Computed values

Formula	System	Method	Net spin on all the C atoms [electrons]	Net spin on all the Mg atoms [electrons]	Net spin on all the Si atoms [electrons]
4H-SiC	nearest-neighbor C_i–Mg_Si pair, 4H, k site of the Si sublattice, charge state +1 with S = 1/2, near-Cs symmetry	PBEsol on HSE06 geometries	0.77	0.02	0.21